Formula, Symmetry, System, Functional, Remark, Result
NbSi4W(001) surface, I41/amd, 8.0 Å thick, GGA-PBE, doubtful: it includes the strain energy of another functional's geometry, surface energy 2.18 J/m2
ordered Mg0.5Zn0.5O(11-20) surface, P3m1, 6.6 Å thick, GGA-PBE, -, mean distance to the nearest neighbour 1.926 Å; distance between the film's outermost nuclei 4.988 Å; shortest distance between two atoms 1.887 Å
ordered Ge0.5Si2.5N4, Pm, "O_{N} defect (site 7 of 8), 1 in every 16 substituted", mBJ, -, theoretical widest gap near the Fermi level 4.848 eV; theoretical gap between filled and empty levels 0.000 eV
SrMn2P2, P-3m1, -, LDA, doubtful: it includes the strain energy of another functional's geometry, energy of formation -0.64 eV/atom
BiNa4NbO12Ta2, I4/mmm, -, MACE-MPA-0 (machine-learned potential), -, bulk modulus 158 GPa
ordered In0.8Al0.2As0.4P0.4Sb0.2, C2, -, PBEsol+D3, -, volume 26.9 Å³/atom
rutile-type O2Rh(001) surface, -, 6.2 Å thick, GGA-PBE, -, mean distance to the nearest neighbour 1.897 Å; distance between the film's outermost nuclei 4.792 Å; shortest distance between two atoms 1.875 Å
BiGaMg4, R-3m, "Al_{Mg} defect (10-fold site), 1 in every 16 substituted", GGA-PBEsol, -, lattice constant a 4.633 Å; lattice constant c 23.74 Å; mean distance from the doped site to its 10 nearest neighbours 3.046 Å; change in volume per atom -0.963 %